Q: What does PBEsol give for Ca3 O14 Sn1 Ta4 in R3̄m (remark: doubtful: the cell and its end members may not have kept one structure)?
A: The E_mix (ref. Ca₂Ta₂O₇ and Sn₂Ta₂O₇, both Fd3̄m) is -4.867 meV atom⁻¹.